{"formula": "ordered Sn2HgSe1.5Te1.5", "sg": "P2/m", "case": "at 4 GPa", "xc": "PET-OMat-S (machine-learned potential)", "mean atomic volume [Å³/atom]": 27.2}